Simulation summary

With PBEsol, we obtain for PbAlNi (F4̄3m) a DOS near E_F (about ±0.4 eV) of 0.370 states/eV per atom.

Calculations on a V_Ti⁰ center (site 1 of 2) in ordered Hf₀.₂Ti₀.₈Te₂ (P3̄m1) (45-atom cell) with rVV10 yield a DOS near E_F (about ±0.4 eV) of 0.584 states/eV per atom.